* Pd2Ca4N in I4/mmm, (100) face, film thickness 11.7 Å: HSE calculated band gap 0.00 eV
* Ga2Au2HfLa in P-6m2, (11-20) face, film thickness 4.4 Å: HSE calculated band gap 0.00 eV
* aluminium selenide (Al2Se3) in P3m1, free-standing 2D crystal, 3-layer-thick film: r2SCAN+rVV10 calculated band gap 0.00 eV [lab value: bulk Al2Se3 (defect wurtzite, P63mc): band gap 3.1 eV (300 K)]
* Au2PtMg3 in P4/mmm, (101) face, film thickness 12.1 Å: HSE calculated band gap 0.00 eV